First-principles data

1. adsorbed HI on Al/Co-terminated CoAl(110): optB88-vdW//rev-vdW-DF2 (remark: the same calculation in rev-vdW-DF2 missed its lab check) adsorption energy (negative if bound) -0.63 eV
2. zinc-blende ZnS(110), with one H2S for each top Zn, a third of them split into SH and H, reaction S-H* + HfCl4 → S-HfCl3* + HCl (first ligand exchange), 1.22 nm² slab cell: rev-vdW-DF2//r²SCAN+rVV10 (remark: not checked against measurements) adsorption energy before reaction (negative if bound) -0.89 eV, reaction energy (from the separated reactants to the separated products) -0.01 eV, reaction energy (from the separated reactants to the separated products, at the best site found) -0.27 eV, reaction energy (from the separated reactants to the adsorbed products, before desorption) -0.19 eV, desorption energy of the gaseous product 0.18 eV
3. polar o-HfO2 co-doped with cation-site Al (3.12%) and anion-site F (1.56%), zero stress, single Hf31AlO63F SQS, homogeneous polarization switching via Pbcm, O ions crossing the cation planes: HSE06 on r²SCAN+rVV10 geometries calculated band gap (at the transition state) 5.88 eV
4. two-atom system of uncharged Ga and Xe in free space, lowest-energy spin-unrestricted solution found: scalar-relativistic ωB97M-V (remark: unlike r2SCAN's) net number of unpaired spins (0.7 Å apart) 1
5. otherwise H-passivated 4H-SiC(000-1) surface with bilayer-high steps, reaction SiH3Cl(g) → SiH3* + Cl* (dissociative adsorption) at two neighbouring atoms of a step's edge (bare Si and bare Si), 2.62 nm² slab cell: RPBE//r²SCAN+rVV10 (remark: not checked against measurements; a structure isn't fully relaxed; its electronic state is in doubt) reaction energy (from the separated reactants to the product) -2.16 eV
6. Ti(N(CH3)2)2Cl2* + AlI2* → Ti(N(CH3)2)2Cl* + AlClI2* on the Al-terminated γ-TiAl(110) surface: rev-vdW-DF2 Ti-Cl distance in the transition state (breaking bond) 3.41 Å, Cl-Al distance in the transition state (forming bond) 3.81 Å, magnitude of the transition state's imaginary frequency (rigid slab) 78 cm-1, net Bader charge on the adsorbate in the transition state -2.66 e, zero-point correction to the forward barrier -0.03 eV
7. amorphous SiO2 with 4.1 OH per nm², reaction [C7H17NO2Si]H* + MoO2Cl2 → [C7H17NO2Si]MoO2Cl* + HCl at a full inhibitor layer of (3-aminopropyl)triethoxysilane (bound by APTES + H* → SiC7H18NO2* + C2H6O; 1.4 per nm²), less one molecule per cell,, 1.45 nm² cell: optB88-vdW//r²SCAN+rVV10 (remark: not checked against measurements; one patch of a glass that a learned potential made; the slab has a lower form) transition-state energy (relative to the separated reactants) 0.04 eV, activation barrier (from the adsorbed state) 1.26 eV, reaction energy (from the separated reactants to the adsorbed products) -0.11 eV, reaction energy (from the separated reactants to the separated products) 0.24 eV
8. a free-standing (101) film of 8 cation layers cut from polar orthorhombic (Pca21) ZrO2, polar axis c, with 2 × (F⁻ added on the positive face and O replaced by F on the negative face) per 37 Å² cell: r²SCAN+rVV10 (remark: not checked against measurements) spacing between cation layers 7 and 8 (counted from the polarization's positive face) 1.689 Å
9. a-HfF4, reaction Hf(NH3)* + 4 F* → Hf vacancy + HfF4(NH3)(g) at a top Hf atom (originally bonded to 6 F), lateral cell area of 1.39 nm²: RPBE//r²SCAN+rVV10 (remark: not checked against measurements; one site of one small amorphous model) desorption energy of the etch product 0.94 eV
10. second transition state in the aqueous cleavage of the Ge-N bond of Ge(OH)3-NHGe(OH)3 (a cluster model of the oxidised surface of a nitride of Ge) by HCl, 3 further explicit waters, etchant at 1 mol/L, its parts already together, associative path; at this point: Ge-N breaks: B3LYP-D4/C-PCM Ge-N distance (bond to the leaving group) 2.586 Å, magnitude of the imaginary frequency 83 cm-1
11. gas-phase reaction InBr3 + H2S → InBr2(SH) + HBr: CCSD(T)//PBE0-D3(BJ) (remark: not checked against measurements) reaction enthalpy at 298 K 36.1 kJ/mol
12. aqueous GeCl2(OH)-OGeH3 + HF2⁻ reaction (Ge–O cleavage, GeO2 cluster model), 3 additional explicit water molecules, 1 M etchant, associative pathway, not the lowest path found: LC-ωPBE-D3(BJ)/SMD//B3LYP-D4 (remark: this method missed its lab check) Gibbs energy barrier at 25 °C (largest rise from the reactants or any minimum reached first) 41.2 kJ/mol
13. gaseous SiH2(NMe2), name: (dimethylamido)dihydridosilicon: ωB97X-D3(BJ) zero-point energy 2.683 eV
14. H/Si(001)-(2×1) (fully covered apart from the reacting sites), band of the antisymmetric C-H stretch of CH3 bonded to Ge (2 modes per cell) at the reacting site after the step SiH3CH3(g) → SiH3* + CH3* (at neighbouring atoms of two dimers in one row (bare Ge and bare Ge)), lateral cell size 2.4 nm²: DFT-PBEsol (remark: not checked against measurements; the product may have lower forms) infrared intensity (per cell, field normal to the surface) 0.1 km/mol
15. CH2OH* dissociation to HCHO* + H* on Ni-terminated δ-Ni2Si(100) (cell axes ordered b < a < c): rev-vdW-DF2 O-H distance in the transition state (breaking bond) 1.39 Å, magnitude of the transition state's imaginary frequency (rigid slab) 1063 cm-1, net Bader charge on the adsorbate in the transition state -0.20 e, zero-point correction to the forward barrier -0.21 eV
16. gas-phase reaction Ti(C5Me5)I3 → Ti(C5Me5)I2 + I: PBE0-D3(BJ) Ti-I distance to the leaving ligand in the reactant 2.602 Å, total Wiberg-Mayer bond order to the leaving ligand 0.99, relaxed force constant of the bond that breaks 135 N/m, Bader charge on the leaving ligand in the reactant -0.50 e, electronic dissociation energy to unrelaxed fragments 292 kJ/mol
17. a-InGaZnO (In:Ga:Zn = 2:2:1), O atom (bonded to 3 In and 1 Ga at 2.09 to 2.18 Å), melt-quench model no. 2, without defects: r²SCAN with semicore states (remark: such values missed their lab check; a learned potential made the glass) quadrupole coupling C_Q of ¹⁷O 1.59 MHz
18. cluster of 2 Mo atoms on W(110) precovered with 0.5 ML of O at threefold sites in a (2×1) pattern, best structure found, including reacted configurations: r²SCAN+rVV10 (remark: it reacts with the surface, and a lower structure may well be missing) shortest Mo-Mo distance within the cluster 2.66 Å, shortest distance to a surface O atom 1.90 Å, net Bader charge on the cluster 1.69 e, net Hirshfeld spin moment on the cluster 0.0 μB, adhesion energy against the free cluster frozen in this shape (positive if bound) 7.90 eV
19. F_O in amorphous In-Ga-Zn-O (In:Ga:Zn = 2:3:1): HSE06 (relaxed in HSE06) (remark: a learned potential made the glass; not checked against measurements) standard deviation over sites of the reaction energy of filling the O vacancy (from ½F2, charge 0 when empty and +1 when filled, Fermi level at the conduction band minimum) 0.48 eV, standard deviation over sites of the reaction energy of filling the O vacancy (from ½F2, charge +2 when empty and +1 when filled, Fermi level at the conduction band minimum) 0.50 eV
20. CH3CC* → CH2CC* + H* on the Al-terminated RuAl(100) surface: optB88-vdW//rev-vdW-DF2 (remark: not checked against measurements) reaction energy (each species adsorbed separately) 0.14 eV
21. InGaZnO4 in a low-density amorphous state at 4.75 g/cm³, In atom (bonded to 5 O; to 4 O without the defect; 3.80 Å from the defect) at an O vacancy (charge +2; the missing O was bonded to 3 In; nearest metals In at 2.2 Å, In at 2.3 Å, In at 2.6 Å, Ga at 3.3 Å and Zn at 3.7 Å): DFT-r2SCAN (remark: not checked against measurements; a learned potential made the glass; includes a lasting rearrangement of the glass; without the cell's charged background, about 0.2 eV higher per unit of positive charge; with the core hole its sign may differ) initial-state In 1s binding-energy shift (relative to its element's mean in the defect-free film) 0.14 eV, initial-state In 1s binding-energy shift (relative to the same atom without the defect) -0.21 eV
22. the reaction TiF4* + AlI2* → AlFI2* + TiF3* on Al-terminated Al3Ti(110): harmonic transition-state theory on optB88-vdW//rev-vdW-DF2 (remark: the same calculation in rev-vdW-DF2 missed its lab check on barriers) log10 of the forward rate constant in s⁻¹ (200 °C, per site at unit coverages) 6.3, log10 of the forward rate constant in s⁻¹ (300 °C, per site at unit coverages) 7.5, log10 of the forward rate constant in s⁻¹ (400 °C, per site at unit coverages) 8.4, log10 of the backward rate constant in s⁻¹ (300 °C, per site at unit coverages) 11.4
23. gaseous GeCl2(thf), name: dichloro(tetrahydrofuran)germanium: ωB97X-D3(BJ) zero-point energy 3.339 eV
24. polar orthorhombic (Pca21) HfO2 with Sc on 6.25% of the cation sites and compensating vacancies on 1.56% of the O sites, stress-free, one quasi-random Hf30Sc2O63 cell, uniform polarization reversal with the polar and spacer layers swapping roles: DFT-PBEsol (remark: not checked against measurements) energy of the reversed state relative to the start, with the dopants left in place 13.3 meV per formula unit, spontaneous polarization (half the charge switched along c) 50.6 μC/cm²